Calculated properties

Task: estimate the r2SCAN result for CuPd₄La [Cmmm].
Answer: V/N 18 Å³/atom

Task: estimate the r2SCAN+rVV10 result for InLaBa₂Se₄ [P2/m].
Answer: VB1–VB2 splitting 1.53 eV

Task: estimate the r2SCAN result for Ti3Sb [Pm-3m].
Answer: average spin moment per Ti atom including induced moments 0.69 μ_B

Task: estimate the r2SCAN result for Ga₂Cu₄TiSc [P4/mmm].
Answer: resistivity × MFP, worst axis 17.6 ×10⁻¹⁶ Ω m²

Task: estimate the r2SCAN+rVV10 result for CuK₃Te₂ [R3̄c].
Answer: number of 3p electrons per potassium atom in filled states 6.0, barycentre of the filled part of the K 3p band referenced to the valence band edge Ev -13.77 eV, number of 3d electrons per copper atom in filled states 9.8, barycentre of the filled part of the Cu 3d band referenced to the valence band edge Ev -1.28 eV, number of 5s electrons per tellurium atom in filled states 1.8 and barycentre of the filled part of the Te 5s band referenced to the valence band edge Ev -9.70 eV

Q: What does r2SCAN + SOC give for BiTl₃I₄Br₂ [C2]?
A: The spin splitting of the valence band is 7 meV, the valence-band linear Rashba/Dresselhaus spin-splitting coefficient is 0.20 eV Å, the SOC-induced conduction-band spin splitting is 34 meV and the spin-splitting strength α in the conduction band is 0.30 eV Å.

Q: What does r2SCAN give for Ni₁₄FeP [P4/mmm]?
A: The resistivity × MFP, worst axis is 11.3 ×10⁻¹⁶ Ω m² and the spin polarization P of the electric current is 51 %.

Q: What does r2SCAN give for Au₂Pd₆Ni [C2/m]?
A: The m(Ni) is 1.31 μ_B.